Computed values

formula	system	theory	remark	quadrupole coupling C_Q of ¹¹⁵In [MHz]	field-gradient asymmetry η
amorphous InGaZnO4 (cooled at 3 K/ps)	In atom (bonded to 6 O at 2.05 to 2.56 Å), defect-free, quenched sample 2	r²SCAN	such values missed their lab check, which had only other elements; a learned potential made the glass	316	0.28